Gd2H3N in Pn-3m / r2SCAN meta-GGA / largest local moment: 6.86 μ_B / magnetisation μ0M: 0.00 T / energy change from FM to the most stable non-FM ordering: -2 meV per magnetic atom
Al7O48Ta16Ti in Fmmm / r2SCAN meta-GGA (remark: the magnetic order is undecided) / largest local moment: 0.46 μ_B / magnetisation μ0M: 0.01 T / spin polarization ratio at the Fermi energy (absolute value): 19 % / energy change from FM to the most stable non-FM ordering: -1 meV per magnetic atom